Simulation summary

r2SCANh run on SrYBi₃Nb₂O₁₁Te in P2₁ finished: calculated band gap = 1.20 eV
HSE06 hybrid DFT run on MgCd₃Sb₈ in C222 finished: calculated band gap = 0.71 eV
r2SCAN meta-GGA run on L10 NiPd in P4/mmm finished: calculated band gap = 0.00 eV
HSE06 hybrid DFT run on Pd₂P₃S in C2/c finished: calculated band gap = 1.48 eV
HSE06 hybrid DFT run on KNaGa₂Bi₂Sb₆ in Pmn2₁ finished: calculated band gap = 0.63 eV
r2SCAN+rVV10 run on 2H-VS₂ finished: calculated band gap = 0.12 eV
r2SCAN+rVV10 run on HgAl2Te4 in I-4 finished: calculated band gap = 1.52 eV
HSE06 hybrid DFT run on Si2CS2 in I-4m2 finished: calculated band gap = 1.46 eV